compound	case	functional	remark	ΔBE(Co 2p3/2) vs. the substrate peak [eV]
bare Co(0001)	surface Co atom (bonded to 9 Co, and to Cl and W of the adsorbate; level with the adsorbate-free surface's top heavy atom; one of 3 alike) beside the adsorbed product of the step WCl5 → WCl4* + Cl*, coverage 1.19 per nm²	PBEsol ΔSCF on r2SCAN+rVV10 geometries	its lab check passed, but had no case like this; the program warned about the relaxation's electronic state; the product may have lower forms; about the mean of a spin-split line	-0.12